Simulation summary

RPBE//rev-vdW-DF2 gives RhCl3* dissociation to RhCl2* + Cl* on C2H5/Rh(111) with 5.0 C2H5 species/nm² (cell cross-section 1.01 nm^2) (remark: an adsorbed state may be short-lived; it may split as it lands; no saddle, and the path may rise further) a peak energy of the proposed reaction pathway with respect to the adsorbed reactant of 0.27 eV.